{"formula": "hexagonal Zr6MnBi2", "sg": "#189", "xc": "DFT-r2SCAN", "d ln M/d ln V": 1.54, "bulk modulus [GPa]": 96.1}
{"formula": "YZnNpO6", "sg": "P-31c", "xc": "DFT-HSE06", "theoretical smallest valence-to-conduction band separation at the same k-point [eV]": 2.87, "theoretical Eg^SOC [eV]": 2.56, "theoretical direct band gap with SOC [eV]": 2.59}